Calculated properties

HfSn3S4Se4 [P1], Br substituting for S (site 1 of 3), 1 in 12 | r2SCAN+D3(BJ) | energy of substitution: -0.5 eV
Mg2 S2 Se1 Zn1 [Cmc21, orthorhombic], Bi_Zn, 1 out of 8 | SevenNet-l3i5+D3(BJ) (machine-learned potential) | energy of substitution: 1.8 eV
Ga1 Hf5 Sb3 [P63/mcm, hexagonal], Bi_Sb, 1 out of 12 | MS0 (remark: doubtful: it includes the strain energy of another functional's geometry) | energy of substitution: 0.9 eV
In4GaAlSb6 [Pmm2], Cd substituting for In (site 2 of 4), 1 in 8 | PBEsol (remark: doubtful) | energy of substitution: 0.0 eV
Fe3 Ge1 [Fm-3m, cubic], Ag_Ge, 1 out of 8 | PBEsol | energy of substitution: 2.5 eV
Bi1 In2 Ti5 [I4/mmm, tetragonal], Ag_In, 1 out of 8 | HSE06 | energy of substitution: 0.8 eV
half-Heusler ZrNiBi, Cu_Ni, 1 out of 8 | PBEsol | energy of substitution: 1.4 eV
Ag1 Cu1 In1 Mg1 [F-43m, cubic], Ga_In, 1 out of 8 | r2SCAN (remark: doubtful) | energy of substitution: 0.0 eV